## In2Ga4P3Sb3 (space group P3m1), neutral P vacancy (next to 1 Ga and 3 In), 48-atom cell, from the pure elements
MS-B86bl results
remark: doubtful: it includes the strain energy of another functional's geometry
defect formation energy: 2.27 eV

## A15 Mo3Al (space group Pm-3n), Ag substituting for Mo, 1 in 24
r2SCAN+SOC results
substitution energy: 2.67 eV

## inverse Heusler Mn2CoGe (space group F-43m), Mg substituting for Mn (next to 4 Ge and 4 Mn), 12.5% Mg
DFT (PBEsol) results
remark: doubtful
lattice constant a: 5.722 Å
mean distance from the doped site to its 8 nearest neighbours: 2.546 Å
change in volume per atom: 3.986 %

## HfZnCuLiS4 (space group P222, No. 16)
SevenNet-0 (machine-learned potential) results
shear modulus (Hill average): 16.91 GPa
Young's modulus (Hill average): 45.86 GPa
highest zone-centre vibration of the computed cell: 368.3 cm⁻¹
energy of mixing from Cu2ZnHfS4 and Li2ZnHfS4 in the P-42m structure: -0.486 meV/atom
Poisson's ratio (Hill average): 0.356
longitudinal speed of sound in a polycrystal: 4.153 km/s